Simulation summary

Formula & Case & Functional & Remark & Deuterium kinetic isotope effect (k$_H$/k$_D$) for the backward reaction at 125 °C & Deuterium kinetic isotope effect (k$_H$/k$_D$) for the backward reaction at 400 °C \\
\hline
missing O atom near the interface of Al$_2$O$_3$ on In$_{0.5}$Ga$_{0.5}$As(001) terminated by cations & 0.0 Å into the amorphous Al2O3 from interface 2, the lower cation-terminated (001) face of In0.5Ga0.5As against Al2O3, total charge +1, reaction: H in the O vacancy → the vacancy + H on a nearby anion & r2SCAN + harmonic transition-state theory & one path at one site in one model; the products have a lower arrangement; only H's modes are counted; no tunnelling; not checked against measurements & 5.0 & 2.7 \\
an O vacancy near the interface of amorphous SiO2 on β-Ga2O3(-201) & 6.1 Å into the β-Ga2O3 from interface 1, total charge 0, reaction: the O vacancy + H2 → 2 H on its cations & r2SCAN + harmonic transition-state theory & one path at one site in one model; the H2 is bound to the site; only H's modes are counted, with one too many at the saddle; no tunnelling; not checked against measurements & 1.0 & 0.9 \\